r2SCAN+U predicts that triclinic TaV2O6 in P1, triclinic has a formation energy of -2.71 eV per atom.
r2SCAN gives CrFe2Pt8 in C2/m a formation energy of -0.28 eV per atom.
r2SCAN predicts that La3Mn4Sn4 in Immm has a formation energy of -0.56 eV per atom.
r2SCAN predicts that tetragonal TmMn12 in I-4m2, tetragonal has a formation energy of -0.03 eV per atom.
r2SCAN gives CuAg4 in I4/mmm a formation energy of 0.05 eV per atom.
r2SCAN+U predicts that monoclinic FeSbF4 in C2/m, monoclinic has a formation energy of -2.10 eV per atom.
r2SCAN gives LaRh3Si7 in R-3c a formation energy of -0.66 eV per atom.
r2SCAN predicts that monoclinic Hf2V3Ga4 in P2_1/c, monoclinic has a formation energy of -0.45 eV per atom.
r2SCAN gives orthorhombic La2IrCuGe4 in Amm2, orthorhombic a formation energy of -0.79 eV per atom.
r2SCAN+U+rVV10 gives VCl3·6H2O in P21/c a formation energy of -1.21 eV per atom.
r2SCAN predicts that orthorhombic Zr5Rh in Cmmm, orthorhombic has a formation energy of -0.25 eV per atom.
r2SCAN predicts that tetragonal Ta6MoOs in I4/mmm, tetragonal has a formation energy of -0.26 eV per atom.